Relaxed structures from a DFT study of these cases, among others:
- a parallel bilayer of CdI2-type ZnCl2 on HfS2 in AbC AbC stacking; sites lettered from the bottom, anions in capitals, strained to a common lattice
- a parallel bilayer of CdI2-type ZnCl2 on HfS2 in AbC BcA stacking; sites lettered from the bottom, anions in capitals, strained to a common lattice
- a parallel bilayer of CdI2-type ZnCl2 on HfS2 midway between AbC AbC and AbC BcA stacking; sites lettered from the bottom, anions in capitals, strained to a common lattice
- a parallel bilayer of CdI2-type ZnCl2 on HfS2 in AbC CaB stacking; sites lettered from the bottom, anions in capitals, strained to a common lattice
- a parallel bilayer of CdI2-type ZnCl2 on HfS2 sliding from AbC AbC to AbC BcA stacking; sites lettered from the bottom, anions in capitals, strained to a common lattice
- a parallel bilayer of CdI2-type ZnCl2 on HfS2 with its upper layer shifted 1/6 of the cell's long diagonal from AbC CaB stacking; sites lettered from the bottom, anions in capitals, strained to a common lattice
- a parallel bilayer of CdI2-type ZnCl2 on HfS2 with its upper layer shifted 5/12 of the cell's long diagonal from AbC CaB stacking; sites lettered from the bottom, anions in capitals, strained to a common lattice
- a parallel bilayer of CdI2-type ZnCl2 on HfS2 with its upper layer shifted 7/12 of the cell's long diagonal from AbC CaB stacking; sites lettered from the bottom, anions in capitals, strained to a common lattice

They can include metastable forms, forms that only their symmetry keeps from distorting, and reference structures, such as a clean host or a free molecule. Many lattices were held, and may come from another functional.

A free-standing sheet (2 Cl, 1 Hf, 2 S and 1 Zn atoms), relaxed in r2SCAN+rVV10:
6
Lattice="3.1082 -1.7945 0 3.1082 1.7945 0 0 0 23" pbc="T T F"
S 0 0 6.883
Hf 2.072 0 8.338
S 4.144 0 9.792
Cl 4.144 0 13.428
Zn 0 0 14.772
Cl 2.072 0 16.118

A free-standing sheet (2 Cl, 1 Hf, 2 S and 1 Zn atoms), relaxed in r2SCAN+rVV10 with the layers' lateral shift held:
6
Lattice="3.1082 -1.7945 0 3.1082 1.7945 0 0 0 23" pbc="T T F"
S 0.001 0 6.999
Hf 2.074 0 8.454
S 4.141 0 9.908
Cl 5.194 0 13.311
Zn 1.032 0 14.656
Cl 3.098 0 16.002

A free-standing sheet (2 Cl, 1 Hf, 2 S and 1 Zn atoms), relaxed in r2SCAN+rVV10:
6
Lattice="3.1082 -1.7945 0 3.1082 1.7945 0 0 0 23" pbc="T T F"
S 0 0 7.168
Hf 2.072 0 8.624
S 4.144 0 10.078
Cl 0 0 13.143
Zn 2.072 0 14.486
Cl 4.144 0 15.831

A free-standing sheet (2 Cl, 1 Hf, 2 S and 1 Zn atoms), relaxed in r2SCAN+rVV10 with the layers' lateral shift held:
6
Lattice="3.1082 -1.7945 0 3.1082 1.7945 0 0 0 23" pbc="T T F"
S -0.001 0 7.135
Hf 2.071 0 8.59
S 4.146 0 10.045
Cl 0.511 0 13.176
Zn 2.592 0 14.519
Cl 4.667 0 15.865

A free-standing sheet (2 Cl, 1 Hf, 2 S and 1 Zn atoms), relaxed in r2SCAN+rVV10 with the layers' lateral shift held:
6
Lattice="3.1082 -1.7945 0 3.1082 1.7945 0 0 0 23" pbc="T T F"
S 0 0 7.103
Hf 2.072 0 8.558
S 4.144 0 10.013
Cl 1.033 0 13.207
Zn 3.109 0 14.551
Cl 5.182 0 15.897

A free-standing sheet (2 Cl, 1 Hf, 2 S and 1 Zn atoms), relaxed in r2SCAN+rVV10 with the layers' lateral shift held:
6
Lattice="3.1082 -1.7945 0 3.1082 1.7945 0 0 0 23" pbc="T T F"
S 0 0 7.109
Hf 2.073 0 8.564
S 4.143 0 10.018
Cl 1.556 0 13.202
Zn 3.626 0 14.546
Cl 5.697 0 15.891

A free-standing sheet (2 Cl, 1 Hf, 2 S and 1 Zn atoms), relaxed in r2SCAN+rVV10:
6
Lattice="3.1082 -1.7945 0 3.1082 1.7945 0 0 0 23" pbc="T T F"
S 0 0 7.135
Hf 2.072 0 8.59
S 4.144 0 10.044
Cl 2.072 0 13.176
Zn 4.144 0 14.52
Cl 0 0 15.865

A free-standing sheet (2 Cl, 1 Hf, 2 S and 1 Zn atoms), relaxed in r2SCAN+rVV10 with the layers' lateral shift held:
6
Lattice="3.1082 -1.7945 0 3.1082 1.7945 0 0 0 23" pbc="T T F"
S 6.215 0 6.994
Hf 2.07 0 8.449
S 4.147 0 9.903
Cl 3.097 0 13.316
Zn 5.184 0 14.661
Cl 1.044 0 16.007

A free-standing sheet (2 Cl, 1 Hf, 2 S and 1 Zn atoms), relaxed in rev-vdW-DF2:
6
Lattice="3.1103 -1.7957 0 3.1103 1.7957 0 0 0 23" pbc="T T F"
S 0 0 6.89
Hf 2.074 0 8.356
S 4.147 0 9.821
Cl 4.147 0 13.384
Zn 0 0 14.747
Cl 2.074 0 16.11

A free-standing sheet (2 Cl, 1 Hf, 2 S and 1 Zn atoms), relaxed in rev-vdW-DF2 with the layers' lateral shift held:
6
Lattice="3.1103 -1.7957 0 3.1103 1.7957 0 0 0 23" pbc="T T F"
S 0.001 0 6.997
Hf 2.076 0 8.463
S 4.144 0 9.928
Cl 5.2 0 13.277
Zn 1.032 0 14.64
Cl 3.099 0 16.003

A free-standing sheet (2 Cl, 1 Hf, 2 S and 1 Zn atoms), relaxed in rev-vdW-DF2:
6
Lattice="3.1103 -1.7957 0 3.1103 1.7957 0 0 0 23" pbc="T T F"
S 0 0 7.165
Hf 2.074 0 8.631
S 4.147 0 10.096
Cl 0 0 13.11
Zn 2.074 0 14.471
Cl 4.147 0 15.835

A free-standing sheet (2 Cl, 1 Hf, 2 S and 1 Zn atoms), relaxed in rev-vdW-DF2 with the layers' lateral shift held:
6
Lattice="3.1103 -1.7957 0 3.1103 1.7957 0 0 0 23" pbc="T T F"
S 0 0 7.128
Hf 2.073 0 8.593
S 4.148 0 10.059
Cl 0.509 0 13.147
Zn 2.595 0 14.509
Cl 4.672 0 15.872

A free-standing sheet (2 Cl, 1 Hf, 2 S and 1 Zn atoms), relaxed in rev-vdW-DF2 with the layers' lateral shift held:
6
Lattice="3.1103 -1.7957 0 3.1103 1.7957 0 0 0 23" pbc="T T F"
S 0 0 7.099
Hf 2.073 0 8.564
S 4.147 0 10.03
Cl 1.032 0 13.176
Zn 3.112 0 14.538
Cl 5.187 0 15.901

A free-standing sheet (2 Cl, 1 Hf, 2 S and 1 Zn atoms), relaxed in rev-vdW-DF2 with the layers' lateral shift held:
6
Lattice="3.1103 -1.7957 0 3.1103 1.7957 0 0 0 23" pbc="T T F"
S 0 0 7.106
Hf 2.074 0 8.571
S 4.146 0 10.037
Cl 1.556 0 13.169
Zn 3.629 0 14.531
Cl 5.701 0 15.894

A free-standing sheet (2 Cl, 1 Hf, 2 S and 1 Zn atoms), relaxed in rev-vdW-DF2:
6
Lattice="3.1103 -1.7957 0 3.1103 1.7957 0 0 0 23" pbc="T T F"
S 0 0 7.12
Hf 2.074 0 8.585
S 4.147 0 10.051
Cl 2.074 0 13.155
Zn 4.147 0 14.517
Cl 0 0 15.88

A free-standing sheet (2 Cl, 1 Hf, 2 S and 1 Zn atoms), relaxed in rev-vdW-DF2 with the layers' lateral shift held:
6
Lattice="3.1103 -1.7957 0 3.1103 1.7957 0 0 0 23" pbc="T T F"
S 6.22 0 6.988
Hf 2.072 0 8.453
S 4.15 0 9.918
Cl 3.098 0 13.287
Zn 5.187 0 14.65
Cl 1.045 0 16.013

A free-standing sheet (2 Cl, 1 Hf, 2 S and 1 Zn atoms), relaxed in optB86b-vdW:
6
Lattice="3.1044 -1.7923 0 3.1044 1.7923 0 0 0 23" pbc="T T F"
S 0 0 6.891
Hf 2.07 0 8.359
S 4.139 0 9.827
Cl 4.139 0 13.383
Zn 0 0 14.746
Cl 2.07 0 16.11

A free-standing sheet (2 Cl, 1 Hf, 2 S and 1 Zn atoms), relaxed in optB86b-vdW with the layers' lateral shift held:
6
Lattice="3.1044 -1.7923 0 3.1044 1.7923 0 0 0 23" pbc="T T F"
S 0.001 0 6.995
Hf 2.072 0 8.464
S 4.136 0 9.932
Cl 5.191 0 13.278
Zn 1.03 0 14.642
Cl 3.093 0 16.005

A free-standing sheet (2 Cl, 1 Hf, 2 S and 1 Zn atoms), relaxed in optB86b-vdW:
6
Lattice="3.1044 -1.7923 0 3.1044 1.7923 0 0 0 23" pbc="T T F"
S 0 0 7.159
Hf 2.07 0 8.627
S 4.139 0 10.096
Cl 0 0 13.116
Zn 2.07 0 14.477
Cl 4.139 0 15.841

A free-standing sheet (2 Cl, 1 Hf, 2 S and 1 Zn atoms), relaxed in optB86b-vdW with the layers' lateral shift held:
6
Lattice="3.1044 -1.7923 0 3.1044 1.7923 0 0 0 23" pbc="T T F"
S 0 0 7.124
Hf 2.069 0 8.592
S 4.141 0 10.061
Cl 0.508 0 13.15
Zn 2.59 0 14.513
Cl 4.663 0 15.876

A free-standing sheet (2 Cl, 1 Hf, 2 S and 1 Zn atoms), relaxed in optB86b-vdW with the layers' lateral shift held:
6
Lattice="3.1044 -1.7923 0 3.1044 1.7923 0 0 0 23" pbc="T T F"
S 0 0 7.095
Hf 2.07 0 8.564
S 4.14 0 10.032
Cl 1.031 0 13.179
Zn 3.106 0 14.541
Cl 5.176 0 15.905

A free-standing sheet (2 Cl, 1 Hf, 2 S and 1 Zn atoms), relaxed in optB86b-vdW with the layers' lateral shift held:
6
Lattice="3.1044 -1.7923 0 3.1044 1.7923 0 0 0 23" pbc="T T F"
S 0 0 7.102
Hf 2.07 0 8.57
S 4.138 0 10.039
Cl 1.553 0 13.172
Zn 3.622 0 14.535
Cl 5.691 0 15.898

A free-standing sheet (2 Cl, 1 Hf, 2 S and 1 Zn atoms), relaxed in optB86b-vdW:
6
Lattice="3.1044 -1.7923 0 3.1044 1.7923 0 0 0 23" pbc="T T F"
S 0 0 7.117
Hf 2.07 0 8.585
S 4.139 0 10.054
Cl 2.07 0 13.157
Zn 4.139 0 14.52
Cl 0 0 15.883

A free-standing sheet (2 Cl, 1 Hf, 2 S and 1 Zn atoms), relaxed in optB86b-vdW with the layers' lateral shift held:
6
Lattice="3.1044 -1.7923 0 3.1044 1.7923 0 0 0 23" pbc="T T F"
S 6.208 0 6.986
Hf 2.068 0 8.455
S 4.142 0 9.923
Cl 3.092 0 13.287
Zn 5.178 0 14.651
Cl 1.044 0 16.014

A free-standing sheet (2 Cl, 1 Hf, 2 S and 1 Zn atoms), relaxed in LDA:
6
Lattice="3.0525 -1.7623 0 3.0525 1.7623 0 0 0 23" pbc="T T F"
S 0 0 6.96
Hf 2.035 0 8.422
S 4.07 0 9.883
Cl 4.07 0 13.38
Zn 0 0 14.711
Cl 2.035 0 16.04

A free-standing sheet (2 Cl, 1 Hf, 2 S and 1 Zn atoms), relaxed in LDA with the layers' lateral shift held:
6
Lattice="3.0525 -1.7623 0 3.0525 1.7623 0 0 0 23" pbc="T T F"
S 0 0 7.078
Hf 2.036 0 8.54
S 4.068 0 10.001
Cl 5.098 0 13.262
Zn 1.014 0 14.593
Cl 3.045 0 15.922

A free-standing sheet (2 Cl, 1 Hf, 2 S and 1 Zn atoms), relaxed in LDA:
6
Lattice="3.0525 -1.7623 0 3.0525 1.7623 0 0 0 23" pbc="T T F"
S 0 0 7.262
Hf 2.035 0 8.723
S 4.07 0 10.186
Cl 0 0 13.078
Zn 2.035 0 14.409
Cl 4.07 0 15.738

A free-standing sheet (2 Cl, 1 Hf, 2 S and 1 Zn atoms), relaxed in LDA with the layers' lateral shift held:
6
Lattice="3.0525 -1.7623 0 3.0525 1.7623 0 0 0 23" pbc="T T F"
S 0 0 7.226
Hf 2.034 0 8.687
S 4.071 0 10.15
Cl 0.5 0 13.114
Zn 2.547 0 14.444
Cl 4.585 0 15.774

A free-standing sheet (2 Cl, 1 Hf, 2 S and 1 Zn atoms), relaxed in LDA with the layers' lateral shift held:
6
Lattice="3.0525 -1.7623 0 3.0525 1.7623 0 0 0 23" pbc="T T F"
S 0 0 7.187
Hf 2.035 0 8.648
S 4.07 0 10.11
Cl 1.013 0 13.154
Zn 3.054 0 14.484
Cl 5.09 0 15.814

A free-standing sheet (2 Cl, 1 Hf, 2 S and 1 Zn atoms), relaxed in LDA with the layers' lateral shift held:
6
Lattice="3.0525 -1.7623 0 3.0525 1.7623 0 0 0 23" pbc="T T F"
S 0 0 7.191
Hf 2.035 0 8.651
S 4.07 0 10.114
Cl 1.526 0 13.15
Zn 3.561 0 14.481
Cl 5.596 0 15.81

A free-standing sheet (2 Cl, 1 Hf, 2 S and 1 Zn atoms), relaxed in LDA:
6
Lattice="3.0525 -1.7623 0 3.0525 1.7623 0 0 0 23" pbc="T T F"
S 0 0 7.211
Hf 2.035 0 8.672
S 4.07 0 10.135
Cl 2.035 0 13.129
Zn 4.07 0 14.46
Cl 0 0 15.789

A free-standing sheet (2 Cl, 1 Hf, 2 S and 1 Zn atoms), relaxed in LDA with the layers' lateral shift held:
6
Lattice="3.0525 -1.7623 0 3.0525 1.7623 0 0 0 23" pbc="T T F"
S 0 0 7.069
Hf 2.034 0 8.53
S 4.071 0 9.992
Cl 3.047 0 13.272
Zn 5.089 0 14.602
Cl 1.022 0 15.932

A free-standing sheet (2 Cl, 1 Hf, 2 S and 1 Zn atoms), relaxed in r2SCAN+rVV10 with the layers' lateral shift held:
6
Lattice="3.1082 -1.7945 0 3.1082 1.7945 0 0 0 23" pbc="T T F"
S 3.108 1.793 7.06
Hf 2.072 -0.001 8.515
S 4.144 0.003 9.97
Cl 1.033 0.441 13.25
Zn 3.109 0.451 14.594
Cl 5.182 0.454 15.94
